SnPt4S10 (space group C2/m), at p = 3 GPa by TM → calculated lowest direct bandgap 0.838 eV
Ir2Cu3Al3 (space group P3m1), +1.5% equibiaxial strain in (0001), other strain components zero by revTPSS → DOS near E_F (about ±0.2 eV) 0.318 states/eV per atom